SnSiN₂ [Ima2], pressure: 5 GPa
functional: r²SCAN
longest N bond length in the first coordination shell: 1.774 angstrom
volumetric change: -3.287 %

C18H10Cl2N2O4 [P21/c]
functional: r2SCAN+D3(BJ)
longest N bond length in the first coordination shell: 1.085 angstrom

silver tricyanomethanide [Ima2], pressure: 2 GPa
functional: rev-vdW-DF2
longest N bond length in the first coordination shell: 1.171 angstrom
volumetric change: -8.236 %

C₂H₇N₃O₂ [P-1], pressure: 1 GPa
functional: HSE06+D3
longest N bond length in the first coordination shell: 1.444 angstrom
volumetric change: -3.879 %

Sr₂TaNO₃ [Immm]
functional: HSE
longest N bond length in the first coordination shell: 2.026 angstrom

paraelectric thiourea (CH₄N₂S), pressure: 3 GPa
functional: r2SCAN+D3(BJ)
longest N bond length in the first coordination shell: 1.020 angstrom
volumetric change: -14.22 %

GaAlNBi [Pmn21], +3.6% biaxial strain in the (010) plane
functional: r2SCAN+D3(BJ)
longest N bond length in the first coordination shell: 2.025 angstrom
out-of-plane strain normal to (010): -2.491 %

C5H5Br2N [Pca21], at 6 GPa
functional: r2SCAN+D3(BJ)
longest N bond length in the first coordination shell: 1.059 angstrom
volumetric change: -20.21 %

SrCaFeN₂ [C2/m], uniaxial [100] strain of -2.25%
functional: HSE
longest N bond length in the first coordination shell: 1.959 angstrom
average Poisson strain: 0.343 %

C₂₈H₁₂F₄N₄O₂S₂ [P-1], pressure: 3 GPa
functional: r2SCAN+D3(BJ)
longest N bond length in the first coordination shell: 1.156 angstrom
volumetric change: -12.66 %

BaMn₂NP [Cmcm], pressure: 10 GPa
functional: GGA-PBEsol
remark: not the ground state
longest N bond length in the first coordination shell: 1.784 angstrom
volumetric change: -6.675 %

C10Br8N2 [P21/c], at 2 GPa
functional: r2SCAN+D3(BJ)
longest N bond length in the first coordination shell: 1.174 angstrom
volumetric change: -12.07 %

LaTiNO₂ [I2₁2₁2₁], biaxially strained by +1% in the (001) plane
functional: r²SCAN
longest N bond length in the first coordination shell: 1.946 angstrom
out-of-plane strain normal to (001): -0.670 %

C₆H₈N₈O₈ [C2/m], pressure: 3 GPa
functional: HSE06+D3
longest N bond length in the first coordination shell: 1.403 angstrom
volumetric change: -10.42 %

C₇H₉NO₂S [P1]
functional: r2SCAN+D3(BJ)
longest N bond length in the first coordination shell: 1.019 angstrom

ZrTi₇N₄ [Amm2], uniaxial [100] strain of +2.4%
functional: r²SCAN
longest N bond length in the first coordination shell: 2.227 angstrom
average Poisson strain: -0.519 %